First-principles data

1. RhSeCl [P63mc]: r²SCAN+rVV10 ρ_calc 5.85 g/cm3, decomposition energy ΔEd (compound minus competing phases) -56 meV atom⁻¹, cohesive energy (E_coh) 4.04 eV/atom